First-principles data

ordered Si0.5Ge0.5(0001) surface (R-3m), slab thickness 12.9 Å, H-passivated by DFT-PBE → calculated band gap 1.00 eV [experimental value: Si0.5Ge0.5 (alloy, amorphous): optical gap = 1.43 eV (film, hydrogenated a-Si,Ge:H, about 50 at.% Ge, magnetron sputtered, Tauc plot)]
NbSi3C4 (P3m1), neutral native Nb interstitial (Nb(i)), 32-site supercell, all Δμ = 0 relative to the elemental phases by DFT-PBEsol (remark: doubtful: it includes the strain energy of another functional's geometry) → ΔE_f 4.06 eV
Sn2GeSiO8 (Cmmm) by DFT-PBE → unit-cell edge length a 6.427 Å, lattice parameter b 6.566 Å, c-axis lattice parameter 6.070 Å
Mn3Ir2Al3 (P-6m2), Zn replacing Al (Zn(Al)) (9-fold site), 16.7% Zn substitution by optB88-vdW → density of states within about 0.4 eV of the Fermi energy 0.539 states/eV per atom, total spin magnetic moment of the cell 20.44 Bohr magnetons, largest on-site spin moment 3.481 Bohr magnetons
Ba2ZrSnO6 (Fm-3m), Al replacing Sn (Al(Sn)), site fraction 1/4 by DFT-r2SCAN → total spin magnetic moment of the cell 1 Bohr magnetons, largest on-site spin moment 0.115 Bohr magnetons
Mo6C5 (C2/m), (110) surface, 13.3 Å film by DFT-PBE → surface energy per unit area 1.87 J/m²
Al2SnSiO7 (Cm) by DFT-PBE → average volume per atom 11.5 Å3/atom
ZnCr2O2Se2 (Cm) by WC → largest on-site spin moment 3.054 Bohr magnetons
MgSnSSe (R3m), (11-20) surface, 3.9 Å film by DFT (LDA) → ionisation energy 5.40 eV
SrSbBr(100) surface (Fdd2), film thickness 6.2 Å by DFT-PBE (remark: doubtful: the cells may differ in a second way, such as a distortion that only some of them made, so their differences needn't come from the stated change) → ionisation energy 4.14 eV
TaNbCN (P3m1), B replacing C (B(C)), site fraction 1/9 by SCAN (remark: doubtful: it includes the strain energy of another functional's geometry) → ΔE_sub 0.67 eV
GeBiSbTe4 (R3m) by r2SCAN+rVV10 → orientationally averaged effective hole mass (harmonic average) 0.060 m0
PdAg3(11-20) surface (P-6m2), film thickness 4.2 Å by DFT-r2SCAN → density of states within about 0.2 eV of the Fermi energy 0.418 states/eV per atom
ZrSnGeSiO8 (Pm), N replacing O (N(O)) (next to 2 Ge and 1 Sn), 12.5% N substitution by DFT-r2SCAN → total spin magnetic moment of the cell 0.999 Bohr magnetons
zinc-blende AlAs (F-43m) by PBE+D3 → isotropic aggregate V_P 5.853 km/s, transverse elastic wave velocity in the polycrystal 3.336 km/s, elastic-constant Debye temperature T_D 385.1 K [experimental value: longitudinal speed of sound = 5.7 km/s (approximate, derived from GaAs/AlAs superlattice line frequencies with elastic model, along growth axis, Raman folded acoustic phonons), Debye temperature = 417 K (cubic, 300 K)]
AlCu (P4/mmm) by DFT-PBE → density of states within about 0.2 eV of the Fermi energy 0.328 states/eV per atom, Fermi velocity averaged over the Fermi surface 9.404 10⁵ m/s